DFT results

PBEsol+D3(BJ) gives Br6 K2 Se1 (space group Fm-3m) (ε_[110] = +2%, uniaxial) (remark: doubtful) a reciprocal of the direction-averaged inverse hole effective mass of 0.842 m_0.
DFT-PBE predicts that O4 Sn1 Ti1 (space group Pnc2) (ε_[010] = -0.8%, uniaxial) (remark: doubtful) has a reciprocal of the direction-averaged inverse hole effective mass of 2.118 m_0.
DFT-r2SCAN gives Ge1 O8 Si1 Zr2 (space group Pmmm) (-1.5% isotropic strain within the (010) plane) a reciprocal of the direction-averaged inverse hole effective mass of 2.371 m_0.
DFT-PBE gives ordered Si2.5Ge0.5N4 (space group Pm) (+1.5% (001) biaxial strain, out-of-plane dimension fixed) a reciprocal of the direction-averaged inverse hole effective mass of 1.103 m_0, a total energy per atom referenced to zero strain of 7.765 meV/atom and an avg. in-plane stress (+ = tension) of 7.517 GPa.
vdW-DF-cx predicts that Ta3VO10 (space group Pm) (+1.2% biaxial strain in the (001) plane) has a reciprocal of the direction-averaged inverse hole effective mass of 2.302 m_0.
DFT-PBE gives Ba2ZrSi2O8 (space group P4bm) (-3% biaxial strain in the (001) plane) (remark: doubtful) a reciprocal of the direction-averaged inverse hole effective mass of 3.118 m_0.
DFT-PBE gives Mg1 O3 Sn1 (space group R3m) a reciprocal of the direction-averaged inverse hole effective mass of 1.490 m_0.
LAK predicts that Al2 As2 In2 P1 Sb1 (space group P1) (P1 configuration, 67% heteroatomic pairs) has a reciprocal of the direction-averaged inverse hole effective mass of 0.219 m_0.